Q: What does SCAN give for VB3 (space group R-3m)?
A: The electronic density of states near the Fermi level (within about 0.2 eV) is 0.150 states/eV per atom.

Task: estimate the PBEsol result for Pd2Au2Al (space group I4/mmm).
Answer: electronic density of states near the Fermi level (within about 0.2 eV) 0.294 states/eV per atom

Q: What does r²SCAN give for MnRhCoGe (space group F-43m) (uniaxial strain ∥ [111]: +2%, transverse dimensions constant)?
A: The electronic density of states near the Fermi level (within about 0.2 eV) is 0.279 states/eV per atom, the Fermi-surface average of v_F is 6.425 10⁵ m/s, the near-E_F spin polarization is 67.19 %, the maximum local spin moment is 3.640 μB, the orbital moment m_orb of the most strongly magnetic element is 0.017 μB and the strain energy E_s is 5.103 meV per atom.

Task: estimate the HSE06 result for ZrTi2Pt (space group Ama2).
Answer: electronic density of states near the Fermi level (within about 0.2 eV) 0.842 states/eV per atom

Task: estimate the PBEsol result for Sc4TaP5 (space group Immm).
Answer: electronic density of states near the Fermi level (within about 0.2 eV) 0.271 states/eV per atom

Task: estimate the HSE06 result for Pt2Ni3Al5 (space group P4/mmm).
Answer: electronic density of states near the Fermi level (within about 0.2 eV) 0.261 states/eV per atom

Q: What does r²SCAN give for La4Au3Li (space group Pmm2)?
A: The electronic density of states near the Fermi level (within about 0.2 eV) is 0.845 states/eV per atom.

Task: estimate the r²SCAN result for AgCu2Al5 (space group Cm).
Answer: electronic density of states near the Fermi level (within about 0.2 eV) 0.278 states/eV per atom

Task: estimate the HSEsol result for TiPdNi4 (space group F-43m).
Answer: electronic density of states near the Fermi level (within about 0.2 eV) 0.413 states/eV per atom

Task: estimate the HISS+SOC result for W3Si2 (space group P4/mbm).
Answer: electronic density of states near the Fermi level (within about 0.2 eV) 0.338 states/eV per atom

Q: What does AM05 give for MgRuCuZn (space group Pmmm)?
A: The electronic density of states near the Fermi level (within about 0.2 eV) is 0.435 states/eV per atom and the Fermi-surface average of v_F is 4.258 10⁵ m/s.

Task: estimate the MS-B86bl result for Ga3Al2N4P (space group R3m).
Answer: electronic density of states near the Fermi level (within about 0.2 eV) 0.061 states/eV per atom

Task: estimate the r2SCAN+SOC result for NbPt2Se5Te (space group P3m1).
Answer: electronic density of states near the Fermi level (within about 0.2 eV) 0.337 states/eV per atom

Q: What does HSE06+D3(BJ) give for tantalum dioxide (space group R-3m)?
A: The electronic density of states near the Fermi level (within about 0.2 eV) is 0.498 states/eV per atom.

Task: estimate the BEEF-vdW result for VPt4Ge3 (space group I4/mmm).
Answer: electronic density of states near the Fermi level (within about 0.2 eV) 0.735 states/eV per atom, near-E_F spin polarization 24.00 % and maximum local spin moment 1.648 μB

Task: estimate the PBEsol result for V3Cr3Sb2 (space group R32) (at a pressure of 10 GPa).
Answer: electronic density of states near the Fermi level (within about 0.2 eV) 0.741 states/eV per atom